Task: estimate the HSE06 result for chalcopyrite silver aluminium selenide.
Answer: electron effective mass 0.16 electron masses

Q: What does r2SCAN give for RbCuWO4 (space group I-4) (+1.5% biaxial strain in the (001) plane)?
A: The volume is 19.1 Å³ per atom.